Computed values

crystal, space group, case, theory, result, experiment
GeSi₂, Pmna, "aluminum-on-silicon substitution (Al_Si) (next to 4 Si), sublattice concentration 1/16", r²SCAN, cell length a 3.902 Å; b-axis length 11.70 Å; c 5.566 Å; average bond length at the dopant site (4 nearest neighbors) 2.440 Å; ΔV/V (per-atom volumes) 1.172 %, -
Al₃Ga₂P₄Sb, Imm2, "arsenic-on-phosphorus substitution (As_P) (site 3 of 4), sublattice concentration 1/12", r²SCAN, cell length a 3.972 Å; b-axis length 3.972 Å; c 28.08 Å; average bond length at the dopant site (4 nearest neighbors) 2.453 Å; ΔV/V (per-atom volumes) 0.736 %, -
gallium sulfide Ga₂S₃, -, free-standing 2D crystal, r²SCAN, cell length a 3.635 Å; b-axis length 5.955 Å; distance between the outermost atomic planes 6.806 Å, -
Zr2Pt2GaAl, Amm2, -, r²SCAN, cell length a 5.945 Å; b-axis length 4.474 Å; c 7.758 Å; ρ 10.77 g/cm3; mean nearest-neighbour distance 2.706 Å; Pt–neighbour distance averaged over the 11 closest atoms 2.872 Å, -
intermetallic Sr₂Zn₃InAl₄, P4̄m2, -, r²SCAN, cell length a 4.382 Å; c 11.25 Å, -
Sn3Si4, C2/m, -, r²SCAN, cell length a 7.270 Å; b-axis length 4.197 Å; c 24.13 Å, -
intermetallic MgZn₂Al₂, I4/mmm, -, r²SCAN, cell length a 3.885 Å; c 11.61 Å, -
Ca₃SiO, Imma, "palladium-on-calcium substitution (Pd_Ca) (10-fold site), sublattice concentration 1/18", r²SCAN, cell length a 6.606 Å; b-axis length 9.446 Å; c 6.662 Å; average bond length at the dopant site (2 nearest neighbors) 2.480 Å; ΔV/V (per-atom volumes) 0.219 %, -
Ti4Nb3, P21/m, -, r²SCAN, cell length a 7.316 Å; b-axis length 4.501 Å; c 8.106 Å, -
yttrium iron platinum silicide Y₂FePt₃Si₄, C222, "lutetium-on-yttrium substitution (Lu_Y), sublattice concentration 1/6", r²SCAN, cell length a 5.731 Å; b-axis length 5.736 Å; c 10.01 Å; average bond length at the dopant site (16 nearest neighbors) 3.158 Å; ΔV/V (per-atom volumes) -0.415 %, -
Zn8S3Se5, R3m, -, HSE06, cell length a 3.958 Å; c 77.58 Å, -
GeS2, P42/nmc, "C substituting for Ge, 1 in 8", r2SCAN+D3(BJ), cell length a 3.415 Å; c 11.02 Å; average bond length at the dopant site (4 nearest neighbors) 1.887 Å; ΔV/V (per-atom volumes) -3.398 %, -
rhombohedral CuLaO₃, -, "indium-on-copper substitution (In_Cu), sublattice concentration 1/8", r²SCAN, cell length a 5.541 Å; c 13.31 Å; average bond length at the dopant site (6 nearest neighbors) 2.098 Å; ΔV/V (per-atom volumes) 2.931 %, -
vanadium zinc nitride V₆Zn₂N, P4/mmm, -, r²SCAN, cell length a 4.001 Å; c 6.989 Å; ρ 6.686 g/cm3; mean nearest-neighbour distance 2.248 Å; Zn–neighbour distance averaged over the 12 closest atoms 2.716 Å, -
hafnium arsenide Hf₂As, P31m, "lead-on-arsenic substitution (Pb_As) (site 1 of 2), sublattice concentration 1/9", r²SCAN, cell length a 7.289 Å; c 3.819 Å; average bond length at the dopant site (9 nearest neighbors) 2.866 Å; ΔV/V (per-atom volumes) 2.479 %, -
Al₃Ga₄P₃As₄, R3m, -, r²SCAN, cell length a 3.948 Å; c 67.67 Å, -
polar orthorhombic HfO₂, Pca2₁, "yttrium-on-hafnium substitution (Y_Hf), doped with 25% yttrium", r²SCAN, cell length a 5.237 Å; b-axis length 5.175 Å; c 5.192 Å; average bond length at the dopant site (7 nearest neighbors) 2.297 Å; ΔV/V (per-atom volumes) 5.333 %, -
ThSi2-type YSi₂, I4₁/amd, -, PBEsol, cell length a 3.915 Å; c 14.63 Å, "a = 4.04, c = 13.42 Å (alpha-ThSi2 type)"
Ba₃As₂Bi, P6̄2m, -, r²SCAN, cell length a 9.033 Å; c 6.725 Å; ρ 5.387 g/cm3; mean nearest-neighbour distance 3.068 Å; average distance between each Bi atom and its closest neighbour 2.980 Å, -
zirconium tantalum niobium nitride Zr₃TaNb₂N₆, P3m1, "tungsten-on-niobium substitution (W_Nb) (site 2 of 2), sublattice concentration 1/8", r²SCAN, cell length a 3.058 Å; c 16.71 Å; average bond length at the dopant site (6 nearest neighbors) 2.201 Å; ΔV/V (per-atom volumes) -0.246 %, -
intermetallic Zr₂AgAl, I4/mmm, -, r²SCAN, cell length a 4.379 Å; c 8.161 Å; ρ 6.732 g/cm3; mean nearest-neighbour distance 2.993 Å; shortest interatomic distance 2.993 Å, -
intermetallic Co₅Pt₄, I4/mmm, -, r²SCAN, cell length a 7.859 Å; c 3.795 Å; ρ 15.23 g/cm3; mean nearest-neighbour distance 2.494 Å; shortest interatomic distance 2.465 Å, -
rhombohedral Bi₂Te₃, -, "selenium-on-bismuth substitution (Se_Bi), doped with 7.14% selenium", r2SCAN+rVV10, cell length a 4.391 Å; c 31.34 Å; average bond length at the dopant site (6 nearest neighbors) 3.317 Å; ΔV/V (per-atom volumes) -0.234 %, -
hafnium molybdenum germanide Hf₂Mo₃Ge₄, P2₁/c, "arsenic-on-germanium substitution (As_Ge) (next to 1 Ge, 3 Hf and 5 Mo), sublattice concentration 1/16", r²SCAN, cell length a 6.841 Å; b-axis length 6.842 Å; c 6.714 Å; average bond length at the dopant site (9 nearest neighbors) 2.687 Å; ΔV/V (per-atom volumes) 0.125 %, -
Cs2TaSI5, I4mm, -, r²SCAN, cell length a 8.099 Å; c 11.79 Å, -
intermetallic Sr₃YPt₈, Cm, -, r²SCAN, cell length a 9.538 Å; b-axis length 5.507 Å; c 9.502 Å, -
tantalum niobium molybdenum phosphide TaNbMo₅P₇, P3m1, "chlorine-on-phosphorus substitution (Cl_P) (site 2 of 7), sublattice concentration 1/21", r²SCAN, cell length a 3.260 Å; c 22.60 Å; average bond length at the dopant site (6 nearest neighbors) 2.551 Å; ΔV/V (per-atom volumes) 0.254 %, -
Ba2Ag4Bi3Sb, C222, "Mn substituting for Bi (5-fold site), 1 in 9", PBEsol, cell length a 6.916 Å; b-axis length 6.881 Å; c 11.52 Å; average bond length at the dopant site (5 nearest neighbors) 2.634 Å; ΔV/V (per-atom volumes) -1.489 %, -
Pb₈SSe₆Te, Cmmm, "antimony-on-selenium substitution (Sb_Se) (site 2 of 2), sublattice concentration 1/12", r²SCAN, cell length a 8.760 Å; b-axis length 24.90 Å; c 4.376 Å; average bond length at the dopant site (6 nearest neighbors) 3.123 Å; ΔV/V (per-atom volumes) 0.323 %, -
AlTi₂C MAX phase, -, "antimony-on-aluminum substitution (Sb_Al), sublattice concentration 1/8", r²SCAN, cell length a 3.069 Å; c 13.67 Å; average bond length at the dopant site (12 nearest neighbors) 2.982 Å; ΔV/V (per-atom volumes) 0.547 %, -
Ga₆PAs₂Sb₃, Cm, -, HSE06, cell length a 13.76 Å; b-axis length 4.151 Å; c 11.73 Å; ρ 5.285 g/cm3; mean nearest-neighbour distance 2.475 Å; conventional unit cell angle β 115.2 degrees, -
WCuO₃F₂, P2₁/m, "nickel-on-copper substitution (Ni_Cu), sublattice concentration 1/4", r²SCAN, cell length a 3.661 Å; b-axis length 9.619 Å; c 5.231 Å; average bond length at the dopant site (4 nearest neighbors) 1.952 Å; ΔV/V (per-atom volumes) -1.071 %, -